Computed values

r2SCAN run on InCuY2S4 (Cmcm), at 300 K finished: median group velocity of heat-carrying phonons along the direction of lowest thermal conductivity = 1.4 km/s, median relaxation time of heat-carrying phonons along the lowest-κ direction = 11 ps
r2SCAN+U run on CaMn3O(PO4)3 (P21/m), at 300 K finished: median speed of the phonons responsible for heat conduction along the easiest heat-flow direction = 2.3 km/s, median heat-carrier lifetime in the most thermally conductive direction = 1.1 ps
r2SCAN+U run on manganese(IV) fluoride (I41/a), at 300 K finished: median group velocity of heat-carrying phonons along the direction of lowest thermal conductivity = 1.7 km/s, median relaxation time of heat-carrying phonons along the lowest-κ direction = 14 ps
r2SCAN+rVV10 run on Ca4AsNTe (Cmcm), at 300 K finished: median speed of the phonons responsible for heat conduction along the easiest heat-flow direction = 2.3 km/s, median heat-carrier lifetime in the most thermally conductive direction = 3.7 ps